Computed values

Mg2Cd2ZnS5 (Cm)
functional: PBEsol+D3
calculated band gap: 2.0 eV

Mg2Si (Fm-3m), (311) surface, 17.2 Å film
functional: DFT (r2SCAN)
remark: doubtful: the gap is so narrow that the bands may be crossed or inverted
calculated band gap: 0.1 eV
measured: bulk Mg2Si (cubic, Fm-3m): band gap = 0.77 eV

Rh4Co6NiRu (No. 2)
functional: hybrid DFT (HSE06)
calculated band gap: 0.0 eV

Ag7Cu2 (No. 12)
functional: HSE12s
calculated band gap: 0.0 eV

Rh5CuAl4 (P4/mmm), (110) surface, 4.2 Å film
functional: hybrid DFT (HSE06)
calculated band gap: 0.0 eV

Ba2PbF6 (No. 71)
functional: DFT (LDA)
calculated band gap: 4.8 eV

AgAu3Sb (No. 15)
functional: hybrid DFT (HSE06)
calculated band gap: 0.0 eV

Pb4Sn4S2Te5Se (P2/m)
functional: revTPSS
remark: doubtful: the gap is so narrow that the bands may be crossed or inverted
calculated band gap: 0.0 eV

BaAu3In3 (No. 59)
functional: optB88-vdW
calculated band gap: 0.0 eV

NbPd5Ag2 (No. 69)
functional: DFT (PBEsol)
calculated band gap: 0.0 eV

Pd4As(001) surface (No. 114), 11.3 Å film
functional: hybrid DFT (HSE06)
calculated band gap: 0.0 eV

TbTlSe2 (No. 166)
functional: TM
calculated band gap: 0.0 eV

RuNi2Al3(101) surface (No. 123), 5.6 Å film
functional: hybrid DFT (HSE06)
calculated band gap: 0.0 eV

MgCdGe (No. 216)
functional: hybrid DFT (HSE06)
calculated band gap: 0.0 eV

RbTlS(110) surface (No. 12), 8.4 Å film
functional: hybrid DFT (HSE06)
calculated band gap: 1.8 eV

CaIrAl3Ga3 (No. 99)
functional: SCAN+rVV10
calculated band gap: 0.0 eV

Zn7Al(100) surface (No. 139), 7.7 Å film
functional: HISS
calculated band gap: 0.0 eV

BaLa5Sb6 (No. 12)
functional: DFT (r2SCAN)
calculated band gap: 0.0 eV

LaRuIrB2 (I-4m2), (100) surface, 3.9 Å film
functional: PBEsol+DMFT
calculated band gap: 0.0 eV

TiSTe (No. 166), nanosheet, 1 layer
functional: HSE06+D3(BJ)
calculated band gap: 0.0 eV

MgGaAs(100) surface (No. 5), 11.1 Å film
functional: hybrid DFT (HSE06)
calculated band gap: 0.4 eV

Ca2NF (Fd-3m), (001) surface, 7.4 Å film
functional: hybrid DFT (HSE06)
calculated band gap: 2.0 eV

La2Cu4P3 (No. 119)
functional: hybrid DFT (HSE06)
calculated band gap: 0.0 eV

β-molybdenum digermanide (No. 139)
functional: DFT (r2SCAN)
calculated band gap: 0.0 eV
measured: MoGe2 (phase not stated): band gap = 0 eV (metallic, no gap)